First-principles data

Crystal  Space group  Case  Theory  Density of electronic states g(E) within roughly 0.4 eV on either side of the Fermi level [states/eV per atom]
Mg3HfPd4  P4/mmm, tetragonal  neutral Hf-site vacancy (VHf), 32-atom simulation cell  GGA-PBEsol  0.448
CaYSe2  P4/mmm, tetragonal  -  HSE12s  0.264